| crystal | space group | case | functional | remark | result |
|---|---|---|---|---|---|
| La4As2SSe2 | C2/m, monoclinic | uniaxial [010] strain of +2% | HSE06 | - | density of states within about 0.2 eV of the Fermi energy 0.174 states/eV per atom |
| CuRhNi2Al2 intermetallic | Amm2, orthorhombic | - | r2SCAN+rVV10 | - | density of states within about 0.2 eV of the Fermi energy 0.458 states/eV per atom |
| TiNb4 intermetallic | C2/m, monoclinic | - | LDA | - | density of states within about 0.2 eV of the Fermi energy 1.501 states/eV per atom |
| Ni2Ag2Sn3 | Amm2 | - | MVS | - | density of states within about 0.2 eV of the Fermi energy 0.477 states/eV per atom |
| Ba2NiP2 (barium nickel phosphide) | I4/mmm, tetragonal | pressure: 3 GPa | AM05 | - | density of states within about 0.2 eV of the Fermi energy 0.931 states/eV per atom; degree of spin polarisation around EF -8.41 %; maximum local spin moment 0.313 μB |
| NbAu5 intermetallic | Cmmm, orthorhombic | +1% biaxial strain parallel to (001) | r2SCAN+SOC | - | density of states within about 0.2 eV of the Fermi energy 0.771 states/eV per atom; E_strain 0.779 meV atom⁻¹; average in-plane normal stress (+ tensile, − compressive) 0.808 GPa |
| TiNb2Ru4Al | R-3m | +2% biaxial strain in the (0001) plane | TM | - | density of states within about 0.2 eV of the Fermi energy 0.449 states/eV per atom |
| Co2NiSn | P4/mmm | on the lattice of Pd2NiSn | GAM | - | density of states within about 0.2 eV of the Fermi energy 2.047 states/eV per atom; Fermi velocity averaged over the Fermi surface 1.622 10⁵ m/s; degree of spin polarisation around EF -77.36 %; maximum local spin moment 1.809 μB |
| CaPt2GaSn intermetallic | P4/nmm, tetragonal | - | HSE06 | - | density of states within about 0.2 eV of the Fermi energy 0.446 states/eV per atom |
| LaY2RhPd2Al3 | Amm2, orthorhombic | - | LDA | - | density of states within about 0.2 eV of the Fermi energy 0.663 states/eV per atom |
| MgCu5Sn intermetallic | P4/mmm, tetragonal | lattice fixed to that of MgPt5Sn | PBEsol | - | density of states within about 0.2 eV of the Fermi energy 0.363 states/eV per atom |
| PbZnSe2 (lead zinc selenide) | P4/mmm, tetragonal | lattice fixed to that of PbCdSe2 | MS-B86bl | - | density of states within about 0.2 eV of the Fermi energy 0.220 states/eV per atom; Fermi velocity averaged over the Fermi surface 6.395 10⁵ m/s |
| Ca2MgPt4Ge3 | P-4m2 | - | LDA | - | density of states within about 0.2 eV of the Fermi energy 0.552 states/eV per atom |
| IrRu5 intermetallic | Cmmm, orthorhombic | -2% biaxial strain parallel to (001) | LDA | - | density of states within about 0.2 eV of the Fermi energy 0.981 states/eV per atom |
| MgFe3O4 | Pm-3m | spins parallel | r2SCAN | - | density of states within about 0.2 eV of the Fermi energy 0.666 states/eV per atom; degree of spin polarisation around EF -99.99 %; maximum local spin moment 3.592 μB |
| VNi6Si (vanadium nickel silicide) | P4/mmm, tetragonal | - | r2SCAN | - | density of states within about 0.2 eV of the Fermi energy 0.715 states/eV per atom |
| PaAsTe | P4/nmm, tetragonal | - | HSE06 | - | density of states within about 0.2 eV of the Fermi energy 0.692 states/eV per atom |
| NiCuAl2 intermetallic | P4/mmm, tetragonal | +2% biaxial strain parallel to (001) | WC | - | density of states within about 0.2 eV of the Fermi energy 0.245 states/eV per atom; Fermi velocity averaged over the Fermi surface 9.030 10⁵ m/s |
| Ta5Mn4Ni intermetallic | P4/mmm, tetragonal | - | r2SCAN | - | density of states within about 0.2 eV of the Fermi energy 0.571 states/eV per atom |
| Al | P6/mmm, hexagonal | - | PBEsol | - | density of states within about 0.2 eV of the Fermi energy 0.507 states/eV per atom |
| Co4Al3Ge (cobalt aluminum germanide) | Pmmm, orthorhombic | uniaxial [001] strain of -2% | r2SCAN | - | density of states within about 0.2 eV of the Fermi energy 0.390 states/eV per atom; degree of spin polarisation around EF 58.80 %; maximum local spin moment 0.568 μB |
| YGe3 (yttrium germanide) | Cmcm, orthorhombic | - | r2SCAN | - | density of states within about 0.2 eV of the Fermi energy 0.292 states/eV per atom; Hill-averaged shear modulus GH 59.37 GPa; Hill-averaged Young's modulus 143.0 GPa; Poisson's ratio νH in the Hill approximation 0.204; polycrystalline longitudinal elastic wave velocity vl 5.092 km/s; aggregate shear-wave velocity VS 3.104 km/s |
| Nb4MoIr3 intermetallic | I4/mmm, tetragonal | - | r2SCAN | - | density of states within about 0.2 eV of the Fermi energy 0.983 states/eV per atom |
| Cs2CrClBr5 | I4mm, tetragonal | - | PBEsol | - | density of states within about 0.2 eV of the Fermi energy 1.030 states/eV per atom; degree of spin polarisation around EF 75.27 %; maximum local spin moment 2.293 μB |
| Mn2Fe3Al4 intermetallic | P-3m1, trigonal | pressure: 12 GPa | r2SCAN | - | density of states within about 0.2 eV of the Fermi energy 0.460 states/eV per atom; degree of spin polarisation around EF -13.98 %; maximum local spin moment 3.026 μB |
| V5W2Cr | I4/mmm | at 12 GPa | PBEsol | - | density of states within about 0.2 eV of the Fermi energy 1.029 states/eV per atom |
| Ba2CdIn7 intermetallic | P-4m2, tetragonal | - | rVV10 | - | density of states within about 0.2 eV of the Fermi energy 0.373 states/eV per atom |
| NbPdNO | P4/nmm | on the lattice of NbNiNO | HSE06 | - | density of states within about 0.2 eV of the Fermi energy 0.160 states/eV per atom |
| Ta6Te3S | Amm2, orthorhombic | - | rev-vdW-DF2 | doubtful | density of states within about 0.2 eV of the Fermi energy 0.629 states/eV per atom |
| AuZn5 intermetallic | Amm2, orthorhombic | - | TPSS | - | density of states within about 0.2 eV of the Fermi energy 0.181 states/eV per atom |
| RbAgBr3 (rubidium silver bromide) | I4/m, tetragonal | uniaxial [100] strain of +3% | HSE06 | - | density of states within about 0.2 eV of the Fermi energy 0.158 states/eV per atom |
| NbCu3Al | Cmcm | +1.5% uniaxial strain along [001], other dimensions held | HSE06 | - | density of states within about 0.2 eV of the Fermi energy 0.354 states/eV per atom |